HfO2 (amorphous, surface OH: 6.7 nm⁻²), band of the bend of OH bonded to two Hf (the highest in wavenumber of 4 such; one mode per cell) at the reacting site after the step O-H* + MoO2Cl2 → O-MoO2Cl* + HCl, 1.2 nm² cell
functional: PBEsol
remark: such values missed their lab check in r2SCAN+rVV10; one small patch, and a learned potential made the glass; the product may have lower forms
harmonic frequency: 924 cm-1

Q³ α-cristobalite SiO2(101) surface (4.9 SiOH nm⁻²), band of the Hf-Cl stretch of Cl bonded to Hf (mixed with the Hf-O stretch of OH bonded to Hf and Sn; one mode per cell) at the reacting site after the step Sn-O-H* + HfCl4 → Sn-O-HfCl3* + HCl (earlier: SnCl4 binds at O-H and loses Cl as HCl, then H2O replaces the grafted group's Cl with OH, releasing HCl (three times)), 1.6 nm² cell
functional: PBEsol
remark: such values missed their lab check in r2SCAN+rVV10; the product may have lower forms; less sure, as it couples to atoms that were held
harmonic frequency: 388 cm-1

bare (0001)-oriented Ru, band of the wag of CH2 bonded to C and three Ru (one mode per cell) at the reacting site before the step ZnEt* → Zn* + Et* (earlier: ZnEt2 dissociates at its bond to Et), 1.0 nm² cell
functional: PBEsol
remark: such values missed their lab check in r2SCAN+rVV10
harmonic frequency: 1433 cm-1

(0001)-oriented β-Si3N4 with 6.0 OH and 6.0 NH surface species per nm², band of the Si-O stretch of OH bonded to Si (mixed with the antisymmetric Si-N stretch of NH bonded to two Si; the lower in wavenumber of 2 such; 6 modes per cell), 1.5 nm² cell
functional: PBEsol
remark: such values missed their lab check in r2SCAN+rVV10
intensity-weighted harmonic frequency ΣI_iω_i/ΣI_i: 859 cm-1

Si(111), with one H on each top Si atom, band of the rock of CH3 bonded to Si (the higher in wavenumber of 2 such; 3 modes per cell) at the reacting site after the step Si-H* + SiMe3(NMe2) → Si-SiMe3* + HNMe2, 1.2 nm² cell
functional: rev-vdW-DF2
remark: the product may have lower forms
intensity-weighted harmonic frequency ΣI_iω_i/ΣI_i: 834 cm-1

GaN(10-10) with 1 ML NH2 atop surface Ga and 1 ML H atop surface N (one per site), band of the bend of NH bonded to three Ga (the higher in wavenumber of 2 such; one mode per cell) at the reacting site before the step N-H* + HfCl4 → N-HfCl3* + HCl, 1.0 nm² cell
functional: r²SCAN+rVV10
harmonic frequency: 1034 cm-1
harmonic wavenumber ν̃ of the deuterated analogue (D instead of H): 772 cm-1

bare Ir(111), band of the C-C stretch of CH bonded to two C and Co (the lower in wavenumber of 2 such; one mode per cell) at the reacting site after the step CoCp(CO)2 → Co(C5H5)(CO)* + CO*, 1.0 nm² cell
functional: rev-vdW-DF2
remark: such values missed their lab check in r2SCAN+rVV10; the product may have lower forms
harmonic frequency: 1112 cm-1

rock-salt magnesia, complex of the O vacancy and a B-for-Mg substitution, charge +1, Cs symmetry, local vibrational mode: the highest of 2, an asymmetric O-B-O stretch
functional: r2SCAN
remark: its lab check passed, but had no case like this
harmonic vibrational frequency: 1001 cm-1
harmonic wavenumber ν̃ after ¹¹B → ¹⁰B isotope substitution of the defect boron atom: 1034 cm-1